CdCu2GeS3Te (Cm, #8), temperature: 600, bands: hse06, doping: 19; Boltzmann transport with scattering in proportion to the density of states (r2SCAN's bands fitted to HSE06's, with spin-orbit coupling); S (n_e = 10¹⁹ cm⁻³, T = 600 K, τ⁻¹ ∝ DOS) -113 μV K⁻¹; Seebeck coefficient at 600 K and a hole concentration of 10¹⁹ cm⁻³ (scattering rate proportional to the DOS) 323 μV K⁻¹
CuGePS (R3m, #160), temperature: 600, bands: hse06, doping: 19; Boltzmann transport with scattering in proportion to the density of states (r2SCAN's bands fitted to HSE06's, with spin-orbit coupling); S (n_e = 10¹⁹ cm⁻³, T = 600 K, τ⁻¹ ∝ DOS) -305 μV K⁻¹; Seebeck coefficient at 600 K and a hole concentration of 10¹⁹ cm⁻³ (scattering rate proportional to the DOS) 341 μV K⁻¹
Ag2TeS3 (Cc), temperature: 600, bands: hse06, doping: 19; Boltzmann transport with scattering in proportion to the density of states (r2SCAN's bands fitted to HSE06's, with spin-orbit coupling); S (n_e = 10¹⁹ cm⁻³, T = 600 K, τ⁻¹ ∝ DOS) -358 μV K⁻¹; Seebeck coefficient at 600 K and a hole concentration of 10¹⁹ cm⁻³ (scattering rate proportional to the DOS) 405 μV K⁻¹
AgGaMgTe3 (Cm, #8), temperature: 600, bands: hse06, doping: 19; Boltzmann transport with scattering in proportion to the density of states (r2SCAN's bands fitted to HSE06's, with spin-orbit coupling); S (n_e = 10¹⁹ cm⁻³, T = 600 K, τ⁻¹ ∝ DOS) -164 μV K⁻¹; Seebeck coefficient at 600 K and a hole concentration of 10¹⁹ cm⁻³ (scattering rate proportional to the DOS) 307 μV K⁻¹
AgInSeTe (I2_12_12_1, #24), temperature: 600, bands: hse06, doping: 19; Boltzmann transport with scattering in proportion to the density of states (r2SCAN's bands fitted to HSE06's, with spin-orbit coupling); S (n_e = 10¹⁹ cm⁻³, T = 600 K, τ⁻¹ ∝ DOS) -65 μV K⁻¹; Seebeck coefficient at 600 K and a hole concentration of 10¹⁹ cm⁻³ (scattering rate proportional to the DOS) 292 μV K⁻¹